In2GaAlSe6 (space group Cm); MACE-MPA-0 (machine-learned potential); volume per atom 25.4 Å3/atom
ZrAgZnC₂ (space group I4̄m2, #119); DFT-LDA; D(E) averaged from about 0.2 eV below to about 0.2 eV above EF 0.418 states/eV per atom
Pt₃Ge (space group Pm3̄m, #221), same cell size and shape as Pt₃Sn; r2SCAN meta-GGA; bulk modulus 154 GPa
Ga5Al3N8 (space group P3m1), +1% uniaxial strain along [1-100], other dimensions held; PET-MAD-S 1.6 (machine-learned potential); energy relative to the unstrained structure 1.287 meV per atom; applied uniaxial stress (σ > 0 for tension) 3.642 GPa
TiWO5 (space group I4mm); GGA-PBE (remark: doubtful); me* 0.37 m0
MnFe2Co2Ni7 (space group Pmmm), -3% biaxial strain in the (001) plane; GGA-PBE; first-shell Fe bond distance (max.) 2.532 Å; perpendicular strain ε⊥ along the (001) normal 3.474 %
TaReS₄ (space group P6̄m2, #187); PBE+D3(BJ); D(E) averaged from about 0.2 eV below to about 0.2 eV above EF 0.689 states/eV per atom; spin polarisation near the Fermi level 9.62 %; maximum local spin moment 0.263 Bohr magnetons
lithium iron(III) oxide (space group P6₃mc, #186), +1.5% (0001) biaxial strain; GGA-PBE (remark: not the ground state); a-axis length 2.984 Å; cell parameter along the c axis 9.993 Å; theoretical density 4.085 g/cm3; avg. NN distance rNN 2.078 Å; minimum first-shell distance around Fe 2.061 Å; first-shell Fe bond distance (max.) 2.075 Å [expt.: unstrained LiFeO2 (cubic, Fm-3m): density = 4.368 g/cm³ (single crystal)]